Formula & Symmetry & Case & Functional & Result \\
\hline
double perovskite La$_2$MgZrO$_6$ & - & - & HSE06 hybrid DFT & net moment 0.00 μB per atom \\
CaHf$_2$SiO$_7$ & Cmcm & - & r2SCAN meta-GGA & volume 10.8 Å³ per atom \\
PdPt$_{17}$S$_{36}$ & P2/m & - & HSE06+D3 & calculated band gap 0.43 eV \\
Y11MnGa20O48 & C2 & - & r²SCANh & volume 11.5 Å³ per atom \\
FrPaS3 & Pm-3m & - & HSE06 hybrid DFT & calculated band gap 2.08 eV \\
Na2LaNiAl21O35 & P-1 & - & HSE06 hybrid DFT & calculated least direct gap 4.99 eV \\
Nb$_5$C$_4$N & I4/m & - & r2SCAN meta-GGA & bulk modulus 306 GPa \\
Mg$_4$MnRh$_6$P$_6$ & Im-3m & - & r2SCAN meta-GGA & net moment 0.00 μB per atom \\
MgCoPt$_2$ & P4/mmm & neutral missing Mg atom & r2SCAN meta-GGA & change of the net moment by a vacancy 0.00 μB \\
MnTi$_3$N$_4$ & Pm-3m & - & r2SCAN meta-GGA & energy of formation -1.61 eV per atom \\
BaZn(CN$_2$)$_2$ & I-42d & (102) facet & r2SCAN meta-GGA & ionization potential 5.09 eV \\
MgZnBeTe$_3$ & P3$_1$ & (10-10) facet & r²SCAN+rVV10 & surface energy 0.43 J/m² \\